Simulation summary

According to HSE06, ScAg2Ga2 (I4/mmm) (remark: without LO-TO splitting) has an ω_max(Γ) of 260 1/cm.